Calculated properties

Crystal & Case & Theory & Remark & ΔE relative to the wurtzite film [meV per formula unit] \\
\hline
GaN:Sc (50 cat%), layered hexagonal structure with the layers fixed flat & in-plane cell vectors of the wurtzite phase's (0001) plane scaled by +1% biaxial strain, one special quasi-random Ga$_{24}$Sc$_{24}$N$_{48}$ cell & DFT (LDA) & not checked against measurements & 102.6 \\
layered hexagonal (held flat) AlN with Sc on 50% of the cation sites & clamped to the wurtzite phase's (0001) plane at +2% biaxial strain, one quasi-random Al24Sc24N48 cell & r2SCAN+rVV10 & not checked against measurements & 14.6 \\
AlN:Sc (8.33 cat%), layered hexagonal structure with the layers fixed flat & in-plane cell vectors of the wurtzite phase's (0001) plane scaled by +3% biaxial strain, one special quasi-random Al$_{44}$Sc$_4$N$_{48}$ cell & DFT-PBEsol & not checked against measurements & 136.8 \\
layered hexagonal ZnO, held flat & in-plane cell vectors of the wurtzite phase's (0001) plane scaled by +2% biaxial strain & DFT-r2SCAN & not checked against measurements & 154.7 \\
GaN:Sc (41.7 cat%), layered hexagonal structure with the layers fixed flat & in-plane cell vectors of the wurtzite phase's (0001) plane scaled by +2% biaxial strain, one special quasi-random Ga$_{28}$Sc$_{20}$N$_{48}$ cell & DFT-r2SCAN & not checked against measurements & 167.8 \\
AlN:In (16.7 cat%), layered hexagonal structure with the layers fixed flat & in-plane cell vectors of the wurtzite phase's (0001) plane scaled by -3% biaxial strain, one special quasi-random Al$_{40}$In$_8$N$_{48}$ cell & HSE06 on r2SCAN+rVV10 geometries & not checked against measurements & 710.5 \\
GaN:Y (33.3 cat%), layered hexagonal structure with the layers fixed flat & in-plane cell vectors of the wurtzite phase's (0001) plane scaled by +1% biaxial strain, one special quasi-random Ga$_{32}$Y$_{16}$N$_{48}$ cell & DFT-PBEsol & not checked against measurements & 268.1 \\
GaN:Sc (8.33 cat%), layered hexagonal structure with the layers fixed flat & in-plane cell vectors of the wurtzite phase's (0001) plane scaled by +1% biaxial strain, one special quasi-random Ga$_{44}$Sc$_4$N$_{48}$ cell & HSE06 on r2SCAN+rVV10 geometries & not checked against measurements & 466.8 \\
GaN:Lu (8.33 cat%), layered hexagonal structure with the layers fixed flat & in-plane cell vectors of the wurtzite phase's (0001) plane scaled by -3% biaxial strain, one special quasi-random Ga$_{44}$Lu$_4$N$_{48}$ cell & DFT-r2SCAN & not checked against measurements & 608.2 \\
AlN:Gd (8.33 cat%), layered hexagonal structure with the layers fixed flat & in-plane cell vectors of the wurtzite phase's (0001) plane scaled by -1% biaxial strain, one special quasi-random Al$_{44}$Gd$_4$N$_{48}$ cell & DFT-r2SCAN & not checked against measurements & 501.9 \\
AlN:In (8.33 cat%), layered hexagonal structure with the layers fixed flat & in-plane cell vectors of the wurtzite phase's (0001) plane scaled by 0% biaxial strain, one special quasi-random Al$_{44}$In$_4$N$_{48}$ cell & HSE06 on r2SCAN+rVV10 geometries & not checked against measurements & 468.6 \\
GaN:Lu (16.7 cat%), layered hexagonal structure with the layers fixed flat & in-plane cell vectors of the wurtzite phase's (0001) plane scaled by 0% biaxial strain, one special quasi-random Ga$_{40}$Lu$_8$N$_{48}$ cell & HSE06 on r2SCAN+rVV10 geometries & not checked against measurements & 462.4 \\